First-principles data

[strained cells' levels (r2SCAN, without spin-orbit coupling)] monoclinic ordered RuSe₀.₅S₁.₅ (space group P2₁): electron DP constant = 0.6 eV
[strained cells' levels (r2SCAN, without spin-orbit coupling)] Ag2BeGeSe4 (space group I-4): electron DP constant = 5.2 eV
[strained cells' levels (r2SCAN, without spin-orbit coupling)] trigonal BaMgO₂ (space group P3₁21): electron DP constant = 1.5 eV
[strained cells' levels (r2SCAN, without spin-orbit coupling)] cubic Li₂WO₄ (space group Fd-3m), temperature: 600, bands: hse06, carriers: electrons, doping: 19: electron DP constant = 1.9 eV
[strained cells' levels (r2SCAN, without spin-orbit coupling)] monoclinic ordered AgTe₀.₅S₁.₅ (space group Cc): electron DP constant = 1.4 eV
[strained cells' levels (r2SCAN, without spin-orbit coupling)] orthorhombic Cd₃SeS₂ (space group Fdd2): electron DP constant = 4.0 eV
[strained cells' levels (r2SCAN, without spin-orbit coupling)] tetragonal Be₂SnGeAs₄ (space group I-4): electron DP constant = 1.8 eV
[strained cells' levels (r2SCAN, without spin-orbit coupling)] tetragonal CuHg₂AlTe₄ (space group I-4), temperature: 900, bands: hse06, carriers: electrons, doping: 19: electron DP constant = 6.2 eV